Computed values

We ran r2SCAN with a full core hole on an O atom (neighbours Ga at 1.81 Å (which has 4 O), In at 2.12 Å (6 O), In at 2.32 Å (6 O)) in amorphous-phase InGaZnO4 (defect-free, melt-quenched sample 5, broadened by 1 eV, energy scale aligned to the experimental peak of ZnO) (remark: such values missed their lab check; a learned potential made the glass) and found that its O K-edge absorption onset at a cross section of 0.25 Mb is 531.50 eV, its O K-edge absorption centroid position in the 528–548 eV window is 538.62 eV, its photon energy of the 1st of 5 absorption maxima at the oxygen K edge is 533.3 eV, its O K-edge NEXAFS peak energy (2nd peak out of 5) is 534.9 eV, its energy position of peak 3 of 5 in the O K-edge absorption spectrum is 537.9 eV and its location of the 4th of 5 maxima in the O K-edge absorption cross-section is 542.9 eV.
We ran r2SCAN with half a core hole on an O atom (neighbours Ga at 1.87 Å (which has 4 O), Zn at 1.88 Å (3 O), Zn at 1.91 Å (4 O); 2.86 Å from the defect) at an O vacancy (charge +2; the missing O was bonded to 2 In and 2 Zn; nearest metals In at 2.4 Å, Zn at 2.5 Å, Zn at 2.5 Å, In at 2.7 Å and Zn at 3.0 Å) in a-In–Ga–Zn–O with cation ratio In:Ga:Zn = 5:1:3 (broadening = 1 eV, energy calibrated to expt. ZnO peak) (remark: such values missed their lab check; a learned potential made the glass) and found that its O K-edge absorption onset at a cross section of 0.25 Mb is 531.81 eV, its O K-edge absorption centroid position in the 528–548 eV window is 538.99 eV, its photon energy of the 1st of 4 absorption maxima at the oxygen K edge is 535.5 eV, its O K-edge NEXAFS peak energy (2nd peak out of 4) is 538.1 eV, its energy position of peak 3 of 4 in the O K-edge absorption spectrum is 540.1 eV and its location of the 4th of 4 maxima in the O K-edge absorption cross-section is 544.7 eV.
We ran r2SCAN with a full core hole on an O atom (neighbours Zn at 1.93 Å (which has 4 O), In at 2.07 Å (5 O), In at 2.12 Å (5 O)) in a-In–Ga–Zn–O with cation ratio In:Ga:Zn = 5:1:6 (defect-free, melt-quenched sample 4, broadened by 1 eV, energy scale aligned to the experimental peak of ZnO) (remark: such values missed their lab check; a learned potential made the glass) and found that its O K-edge absorption onset at a cross section of 0.25 Mb is 531.37 eV, its O K-edge absorption centroid position in the 528–548 eV window is 538.38 eV, its photon energy of the 1st of 3 absorption maxima at the oxygen K edge is 533.2 eV, its O K-edge NEXAFS peak energy (2nd peak out of 3) is 537.5 eV and its energy position of peak 3 of 3 in the O K-edge absorption spectrum is 546.0 eV.